Calculations on substitutional Si on W sites at the WSi2(110)/TiN(111) interface (tetragonal WSi2, N-terminated TiN) (most stable site, one antisite atom per 0.71 nm², matched at 4:9 surface cells, rotated by 0.2°, TiN strained by 1.2% and 0.4%) with r²SCAN (remark: an idealized interface, with no sites tried inside the TiN) yield a shortest Si-N bond length at the antisite atom of 1.83 Å, a Bader charge of the antisite Si atom of 2.06 e and a Voronoi volume at the Si antisite site of 11.8 Å^3.

With r²SCAN, we obtain for Si substituting for Ni at the metastable form of the coincidence interface of Si-terminated NiSi2(111) with N-terminated TiN(111) (most stable site, one antisite atom per 0.88 nm², matched at 7:12 surface cells, rotated by 10.9°, TiN strained by -2.8% and -2.8%) (remark: an idealized interface, with no sites tried inside the TiN; the clean interface may be only metastable) a shortest Si-N bond length at the antisite atom of 1.88 Å, a shortest Si-Ni bond length at the antisite atom of 2.28 Å, a shortest Si-Si bond length at the antisite atom of 2.38 Å, a Bader charge of the antisite Si atom of 0.81 e and a Voronoi volume at the Si antisite site of 13.4 Å^3.